DFT-r2SCAN run on LaZrPd4Al2 in P-6m2 finished: minimum palladium–aluminum bond distance d_min = 2.59 Å, minimum zirconium–palladium bond distance d_min = 2.80 Å, minimum lanthanum–palladium bond distance d_min = 3.08 Å
r²SCAN+U+rVV10 run on CuBiKBr6 in C2 finished: minimum copper–bromine bond distance d_min = 2.45 Å, minimum bismuth–bromine bond distance d_min = 2.77 Å, minimum potassium–bromine bond distance d_min = 3.23 Å
DFT-r2SCAN run on LaLiPH in P4/nmm finished: minimum lanthanum–hydrogen bond distance d_min = 2.47 Å, minimum lithium–phosphorus bond distance d_min = 2.56 Å
DFT-r2SCAN run on In2PdYb in Cmcm finished: minimum palladium–indium bond distance d_min = 2.76 Å, minimum ytterbium–palladium bond distance d_min = 2.94 Å
r²SCAN+rVV10 run on HgCsSiTe3 in C2/m finished: nearest-neighbour spacing d(Si–Si) = 2.34 Å, minimum silicon–tellurium bond distance d_min = 2.48 Å, minimum mercury–tellurium bond distance d_min = 2.72 Å, minimum cesium–tellurium bond distance d_min = 3.73 Å
DFT-r2SCAN run on Rh2NiLa4 in Fdd2 finished: minimum lanthanum–rhodium bond distance d_min = 2.84 Å, minimum lanthanum–nickel bond distance d_min = 2.85 Å
DFT-r2SCAN run on SnIn4HgS8 in R3m finished: minimum indium–sulfur bond distance d_min = 2.50 Å, minimum mercury–sulfur bond distance d_min = 2.55 Å, minimum tin–sulfur bond distance d_min = 2.73 Å
DFT-r2SCAN run on YZn10Al2 in Fmmm finished: nearest-neighbour spacing d(Zn–Zn) = 2.53 Å, minimum zinc–aluminum bond distance d_min = 2.59 Å, minimum yttrium–zinc bond distance d_min = 3.09 Å
DFT-r2SCAN run on Ag2CaSi2 in I4/mmm finished: nearest-neighbour spacing d(Si–Si) = 2.28 Å, minimum silver–silicon bond distance d_min = 2.60 Å, minimum calcium–silicon bond distance d_min = 3.22 Å
DFT-r2SCAN run on Pu2C3N6 in C2/m finished: minimum carbon–nitrogen bond distance d_min = 1.21 Å, minimum plutonium–nitrogen bond distance d_min = 2.42 Å
DFT-r2SCAN run on SnInAg in Ima2 finished: nearest-neighbour spacing d(Ag–Ag) = 2.90 Å, minimum silver–indium bond distance d_min = 2.96 Å, minimum silver–tin bond distance d_min = 2.98 Å
DFT-r2SCAN run on Ag2Pt5Mg in I4/mmm finished: minimum magnesium–platinum bond distance d_min = 2.75 Å, nearest-neighbour spacing d(Pt–Pt) = 2.75 Å, nearest-neighbour spacing d(Ag–Ag) = 2.80 Å